Calculated properties

Compound	Space group	System	Functional	Result
tetragonal K2CaMgAs2	P-4m2	Sn at the As position (SnAs), 1-in-8 replacement	r2SCAN+rVV10	calculated maximum gap around the Fermi energy 0.502 eV; calculated energy separation between the highest filled and lowest empty states 0.454 eV
CaMg2MnSe4	Fmmm	neutral Mn vacancy, 32-atom cell	hybrid DFT (HSE06)	calculated maximum gap around the Fermi energy 1.312 eV; calculated energy separation between the highest filled and lowest empty states 0.197 eV; total magnetic moment per cell 3 μ_B; highest spin magnetic moment among all atomic sites 4.521 μ_B